Computed values

Fe3Ge in Pm-3m; PET-OMat-S (machine-learned potential); lowest optical-branch frequency at the BZ center (negative for an imaginary mode) 174.2 1/cm
Ba2CaSn3O9 in Cmmm; rigid-ion Morse (force field); lowest optical-branch frequency at the BZ center (negative for an imaginary mode) -45.61 1/cm